Computed values

Ta3NbCo8 intermetallic in R3m by PET-OMat-S (machine-learned potential) => formation energy -0.21 eV/atom
TaSbO5 in P2/m by DFT-PBE (remark: doubtful: it includes the strain energy of another functional's geometry) => formation energy -1.83 eV/atom
tantalum arsenide Ta5As6 in P63/mcm by DFT (LDA) (remark: doubtful: it includes the strain energy of another functional's geometry) => formation energy -0.22 eV/atom
GeSnC in P3m1 by DFT-PBE (remark: doubtful: it includes the strain energy of another functional's geometry) => formation energy 1.47 eV/atom
Mn2CoSn intermetallic in F-43m by DFT-PBEsol (remark: doubtful: it includes the strain energy of another functional's geometry) => formation energy 0.17 eV/atom
CoV2C2 in Pnnm by DFT-PBE => formation energy -0.11 eV/atom
Re2N3F3 in C2 by rev-vdW-DF2 => formation energy -0.98 eV/atom
GaInAsSb in Pmm2 by SCAN (remark: doubtful: it includes the strain energy of another functional's geometry) => formation energy -0.21 eV/atom
InGaAlP3 in Imm2 by DFT (LDA) => formation energy -0.39 eV/atom
B2 RhTi by PET-MAD-S 1.6 (machine-learned potential) => formation energy -0.79 eV/atom [expt.: RhTi (phase not stated): formation enthalpy -143 kJ/mol (calorimetry at 1400 K, high-temperature mixing calorimetry)]
tungsten rhenium selenide WReSe4 in Pm by PBE+D3(BJ) => formation energy -0.39 eV/atom
lithium tantalum nitride LiTaN2 in R-3m by DFT-PBEsol (remark: doubtful: it includes the strain energy of another functional's geometry) => formation energy -1.17 eV/atom
iron antimonide FeSb2 in Pnnm, initial space group Pnn2 by DFT (LDA) (remark: doubtful: it includes the strain energy of another functional's geometry) => formation energy -0.02 eV/atom [expt.: formation enthalpy -15.1 kJ/mol (298 K)]
Re2S3Se in Cm by DFT (LDA) (remark: doubtful: it includes the strain energy of another functional's geometry) => formation energy -0.46 eV/atom
tungsten titanium vanadium oxide WTi2VO8 in Cmm2 by WC (remark: doubtful: it includes the strain energy of another functional's geometry) => formation energy -2.65 eV/atom
CdBaF2Cl2 in R-3m by DFT-PBEsol => formation energy -2.12 eV/atom